{"formula": "NaAlSiS4", "sg": "I-4, No. 82", "xc": "PBEsol", "enthalpy of formation [eV/atom]": -0.98}
{"formula": "SrCoNi4", "sg": "P-6m2, No. 187", "xc": "PET-OMat-S (machine-learned potential)", "min. optical phonon freq. at Γ (imag. as negative) [cm-1]": 91.26}